First-principles data

Formula & Symmetry & Theory & Remark & MLIP activation barrier E_a for dissociation of adsorbed H2 at MLIP-optimized geometries [eV] & Transition-state energy for H2 dissociation (MLIP energies and geometries) [eV] & MLIP energy of adjacent coadsorbed H2 fragments (MLIP-relaxed structures) [eV] \\
\hline
Th4Pd15Zn (115) & P4/mmm & PET-MAD, on structures that it relaxed and DFT didn't & on (115), next to Pd & 0.04 & -0.21 & -0.84 \\